Simulation summary

Q: What does PBEsol+D3(BJ) give for Zn substituting for Ag in AgAlSe2 [P-4m2] (1 in 8) (remark: doubtful: it includes the strain energy of another functional's geometry)?
A: The substitution energy E_sub is 0.4 eV.

Q: What does SCAN+rVV10 give for the Ag_{Au} defect (next to 2 Au, 3 In and 4 Sb) in Au4In3Sb [No. 25] (site fraction 1/16) (remark: doubtful: it includes the strain energy of another functional's geometry)?
A: The substitution energy E_sub is 0.5 eV.

Task: estimate the MACE-MPA-0 (machine-learned potential) result for the Ge_{C} defect (site 2 of 3) in Zr4Ta2C5 [No. 12] (site fraction 1/15).
Answer: substitution energy E_sub 3.0 eV

Q: What does rVV10 give for the Mo_{Nb} defect in PtNb2Te6 [No. 12] (site fraction 1/10)?
A: The substitution energy E_sub is 1.0 eV.

Task: estimate the r2SCAN meta-GGA result for the As_{Ge} defect in Y4Ge2N [No. 139] (site fraction 1/10).
Answer: substitution energy E_sub -0.8 eV

Q: What does DFT (PBEsol) give for the H_{O} defect (site 3 of 4) in Ag2CuAsO4 [No. 1] (site fraction 1/16)?
A: The substitution energy E_sub is 1.7 eV.

Q: What does r2SCAN+SOC give for the Al_{Sn} defect in Cs2SrSn2S4 [No. 12] (site fraction 1/6) (remark: doubtful: it includes the strain energy of another functional's geometry)?
A: The substitution energy E_sub is -0.6 eV.

Q: What does r2SCAN meta-GGA give for the Al_{Ga} defect (12-fold site) in AgGa6 [No. 123] (site fraction 1/24)?
A: The substitution energy E_sub is -0.1 eV.

Task: estimate the r2SCAN meta-GGA result for the Te_{S} defect (next to 2 S) in KTlS3 [No. 9] (site fraction 1/18).
Answer: substitution energy E_sub 0.0 eV

Task: estimate the DFT-LDA result for the As_{Si} defect (site 3 of 3) in Ge5Si3C6 [No. 8] (site fraction 1/9) (remark: doubtful: it includes the strain energy of another functional's geometry).
Answer: substitution energy E_sub 2.2 eV

Task: estimate the r2SCAN+D3(BJ) result for Re substituting for Mg in MgAl2O4 [Cmcm] (1 in 6) (remark: doubtful: it includes the strain energy of another functional's geometry).
Answer: substitution energy E_sub 9.4 eV

Q: What does optB88-vdW give for the Bi_{Y} defect (12-fold site) in YSi3 [No. 139] (site fraction 1/8) (remark: doubtful: it includes the strain energy of another functional's geometry)?
A: The substitution energy E_sub is 4.4 eV.

Task: estimate the HSE06 hybrid DFT result for Cd substituting for Ga in Ti4NiGaN2 [P-6m2] (1 in 4).
Answer: substitution energy E_sub 1.5 eV

Q: What does HSE06 hybrid DFT give for the As_{Ge} defect (next to 1 Si and 3 Sn) in Sn7Ge2Si5 [No. 160] (site fraction 1/6)?
A: The substitution energy E_sub is 0.5 eV.

Task: estimate the DFT (PBEsol) result for the Sn_{Bi} defect (site 1 of 2) in Ni2InBi [No. 187] (site fraction 1/9).
Answer: substitution energy E_sub -0.7 eV

Q: What does DFT (PBEsol) give for the As_{Nb} defect in monoclinic lanthanum orthoniobate (site fraction 1/4) (remark: doubtful: two programs disagree under PBEsol)?
A: The substitution energy E_sub is 4.8 eV.

Q: What does HSE06 hybrid DFT give for the Te_{Se} defect (site 2 of 2) in Hg4S3Se [No. 156] (site fraction 1/6) (remark: doubtful: it includes the strain energy of another functional's geometry)?
A: The substitution energy E_sub is 0.3 eV.

Q: What does PET-OMat-S (machine-learned potential) give for the Re_{Ti} defect in A15 Ti3Ir (site fraction 1/24)?
A: The substitution energy E_sub is -0.1 eV.

Task: estimate the HSE06 hybrid DFT result for the Cd_{In} defect (site 1 of 2) in In2AlAs3 [No. 186] (site fraction 1/16) (remark: doubtful: it includes the strain energy of another functional's geometry).
Answer: substitution energy E_sub 1.1 eV

Q: What does PET-OMAD-S (machine-learned potential) give for the Mo_{Ta} defect in Ta2WN3 [No. 157] (site fraction 1/12)?
A: The substitution energy E_sub is 2.0 eV.

Q: What does MACE-MPA-0 (machine-learned potential) give for the Li_{Pd} defect in Y3Pd2Zn [No. 123] (site fraction 1/8)?
A: The substitution energy E_sub is 1.8 eV.

Q: What does r2SCAN meta-GGA give for the Sb_{Sn} defect in fluorite-type PtSn2 [No. 225] (site fraction 1/16)?
A: The substitution energy E_sub is 0.5 eV.

Q: What does r2SCAN meta-GGA give for the Al_{B} defect in beta-tungsten monoboride (site fraction 1/14)?
A: The substitution energy E_sub is 2.9 eV.

Q: What does r2SCAN meta-GGA give for Zn substituting for Ge in TaGe2 [P3212] (1 in 18)?
A: The substitution energy E_sub is -0.1 eV.

Task: estimate the r2SCAN meta-GGA result for the Li_{Pd} defect (site 3 of 7) in Pd13Cu3 [No. 38] (site fraction 1/26).
Answer: substitution energy E_sub -1.0 eV

Q: What does DFT (PBEsol) give for the Ge_{Ga} defect in In3Ga2AlAs6 [No. 25] (site fraction 1/4) (remark: doubtful)?
A: The substitution energy E_sub is 1.0 eV.

Q: What does HSE06 hybrid DFT give for the Mg_{Zn} defect in ZnO2 (zinc dioxide) [No. 205] (site fraction 1/16)?
A: The substitution energy E_sub is -2.9 eV.

Task: estimate the BLYP+D3(BJ) result for the N_{O} defect (site 1 of 3) in SrGa2O4 (strontium gallate) [No. 40] (site fraction 1/24) (remark: doubtful: it includes the strain energy of another functional's geometry).
Answer: substitution energy E_sub 4.7 eV

Task: estimate the HSE06 hybrid DFT result for Mn substituting for Cr in ScCrO4 [Cmcm] (1 in 6) (remark: doubtful: it includes the strain energy of another functional's geometry).
Answer: substitution energy E_sub 1.6 eV

Q: What does MS0 give for the Mg_{In} defect in InGa3 [No. 99] (site fraction 1/8) (remark: doubtful: it includes the strain energy of another functional's geometry)?
A: The substitution energy E_sub is -0.6 eV.

Task: estimate the r2SCAN meta-GGA result for the Cd_{Al} defect in purple gold (AuAl2) (site fraction 1/16).
Answer: substitution energy E_sub 0.9 eV

Task: estimate the HSE06+D3(BJ) result for the W_{Ta} defect in Ta2CSb2 [No. 166] (site fraction 1/14).
Answer: substitution energy E_sub 1.4 eV